Within DFT-HSE06, VMoF₆ (R3̄) is found to have an electronic part of the relative permittivity (ε_el) of 2.70, a n of 1.64, a Δn of 0.029, an optical reflectivity at photon energies below E_g of 0.059 and an optical polarizability of 9.12 Å³ per formula unit. Within DFT-r2SCAN, BaCuSF (P4/nmm) is found to have an electronic part of the relative permittivity (ε_el) of 5.07, an ε_ionic of 8.37, a n of 2.25, a Δn of 0.340, an optical reflectivity at photon energies below E_g of 0.148 and an optical polarizability of 10.4 Å³ per formula unit. Within DFT-HSE06, Sr5(BO3)3Cl (C2221) is found to have an electronic part of the relative permittivity (ε_el) of 2.85, a n of 1.69, a Δn of 0.023, an optical reflectivity at photon energies below E_g of 0.065 and an optical polarizability of 24.0 Å³ per formula unit. CuGa₃P₂Se₂ (P4̄m2) was studied in DFT-r2SCAN, where its electronic part of the relative permittivity (ε_el) equals 9.42, its ε_ionic equals 2.16, its n equals 3.07, its Δn equals 0.069, its optical reflectivity at photon energies below E_g equals 0.259 and its optical polarizability equals 29.6 Å³ per formula unit. MnV2TeO7 (P-1) was studied in DFT-HSE06, where its electronic part of the relative permittivity (ε_el) equals 4.37, its n equals 2.09, its Δn equals 0.153, its optical reflectivity at photon energies below E_g equals 0.124 and its optical polarizability equals 18.2 Å³ per formula unit. SiSe₂ (I4/mcm) was studied in DFT-HSE06, where its electronic part of the relative permittivity (ε_el) equals 4.46, its n equals 2.11, its Δn equals 0.473, its optical reflectivity at photon energies below E_g equals 0.128 and its optical polarizability equals 11.6 Å³ per formula unit. Within DFT-HSE06, Sr₂ScInS₅ (Cmc2₁) is found to have an electronic part of the relative permittivity (ε_el) of 5.35, a n of 2.31, a Δn of 0.057, an optical reflectivity at photon energies below E_g of 0.157 and an optical polarizability of 30.2 Å³ per formula unit. Within DFT-HSE06, SrAg2ScF8 (P-1) is found to have an electronic part of the relative permittivity (ε_el) of 4.59, a n of 2.14, a Δn of 1.440, an optical reflectivity at photon energies below E_g of 0.132 and an optical polarizability of 22.1 Å³ per formula unit. MnAl₂TeO₈ (Cmmm) was studied in r²SCAN+U and HSE06, where its electronic part of the relative permittivity (ε_el) equals 4.45, its ε_ionic equals 8.10, its n equals 2.11, its Δn equals 0.307, its optical reflectivity at photon energies below E_g equals 0.127 and its optical polarizability equals 14.7 Å³ per formula unit. Ca₂NbO₃N (Cmc2₁) was studied in DFT-HSE06, where its electronic part of the relative permittivity (ε_el) equals 4.19, its n equals 2.05, its Δn equals 0.195, its optical reflectivity at photon energies below E_g equals 0.118 and its optical polarizability equals 12.2 Å³ per formula unit. BaNpO₄(OH)·H₂O (P1̄) was studied in DFT-HSE06, where its electronic part of the relative permittivity (ε_el) equals 3.08, its n equals 1.76, its Δn equals 0.115, its optical reflectivity at photon energies below E_g equals 0.075 and its optical polarizability equals 14.1 Å³ per formula unit. Ca₅ZnO₆ (C2/m) was studied in DFT-HSE06, where its electronic part of the relative permittivity (ε_el) equals 3.53, its n equals 1.88, its Δn equals 0.005, its optical reflectivity at photon energies below E_g equals 0.093 and its optical polarizability equals 17.1 Å³ per formula unit. Within r²SCAN+U and HSE06, Sr₂FeSbO₆ (C2/m) is found to have an electronic part of the relative permittivity (ε_el) of 4.26, an ε_ionic of 17.4, a n of 2.06, a Δn of 0.014, an optical reflectivity at photon energies below E_g of 0.121 and an optical polarizability of 15.5 Å³ per formula unit. Rb₂PrCl₅ (Pnma) was studied in r²SCAN and r²SCAN+rVV10, where its electronic part of the relative permittivity (ε_el) equals 2.85, its ε_ionic equals 3.40, its n equals 1.69, its Δn equals 0.032, its optical reflectivity at photon energies below E_g equals 0.065 and its optical polarizability equals 21.3 Å³ per formula unit. Zn₂CoTa₂O₈ (C2/c) was studied in DFT-HSE06, where its electronic part of the relative permittivity (ε_el) equals 4.25, its n equals 2.06, its Δn equals 0.068, its optical reflectivity at photon energies below E_g equals 0.120 and its optical polarizability equals 18.1 Å³ per formula unit. MgCdTe₂ (P3m1) was studied in DFT-HSE06, where its electronic part of the relative permittivity (ε_el) equals 7.55, its n equals 2.75, its Δn equals 0.123, its optical reflectivity at photon energies below E_g equals 0.217 and its optical polarizability equals 20.2 Å³ per formula unit. Hg₃(BO₃)₂ (R3̄c) was studied in DFT-HSE06, where its electronic part of the relative permittivity (ε_el) equals 3.73, its n equals 1.93, its Δn equals 0.287, its optical reflectivity at photon energies below E_g equals 0.101 and its optical polarizability equals 16.6 Å³ per formula unit. Within DFT-HSE06, Mg₂CdTe₃ (Cc) is found to have an electronic part of the relative permittivity (ε_el) of 5.54, a n of 2.35, a Δn of 0.005, an optical reflectivity at photon energies below E_g of 0.163 and an optical polarizability of 29.1 Å³ per formula unit. KLiTe (P4/nmm) was studied in DFT-HSE06, where its electronic part of the relative permittivity (ε_el) equals 4.15, its n equals 2.04, its Δn equals 0.072, its optical reflectivity at photon energies below E_g equals 0.117 and its optical polarizability equals 10.8 Å³ per formula unit. CaMoO4 (I41/amd) was studied in DFT-HSE06, where its electronic part of the relative permittivity (ε_el) equals 3.10, its n equals 1.76, its Δn equals 0.079, its optical reflectivity at photon energies below E_g equals 0.076 and its optical polarizability equals 8.79 Å³ per formula unit. In experiments on CaMoO4 (powellite, I41/a), the size of the birefringence is 0.011 (at 589 nm). In experiments on CaMoO4 (powellite, tetragonal, I41/a), the refractive index is 1.974 (at 589 nm). Within DFT-HSE06, TiS2 (P63/mmc) is found to have an electronic part of the relative permittivity (ε_el) of 10.5, a n of 3.24, a Δn of 1.462, an optical reflectivity at photon energies below E_g of 0.279 and an optical polarizability of 11.5 Å³ per formula unit. As measured, TiS2 (P-3m1) has an electronic permittivity of 13.7 (in the basal plane, infrared reflectivity) and a refractive index of 3.79 (at 589 nm, only one index listed). Na₃Sr₃GaAs₄ (P6₃mc) was studied in DFT-HSE06, where its electronic part of the relative permittivity (ε_el) equals 7.17, its n equals 2.68, its Δn equals 0.133, its optical reflectivity at photon energies below E_g equals 0.208 and its optical polarizability equals 47.8 Å³ per formula unit. Within DFT-HSE06, Pb2Ti3O8 (C2/m) is found to have an electronic part of the relative permittivity (ε_el) of 5.19, a n of 2.28, a Δn of 0.110, an optical reflectivity at photon energies below E_g of 0.152 and an optical polarizability of 24.6 Å³ per formula unit. Mg6ZrO8 (Fm-3m) was studied in DFT-r2SCAN, where its electronic part of the relative permittivity (ε_el) equals 3.19, its ε_ionic equals 9.01, its n equals 1.79, its Δn equals 0.000, its optical reflectivity at photon energies below E_g equals 0.080 and its optical polarizability equals 15.9 Å³ per formula unit.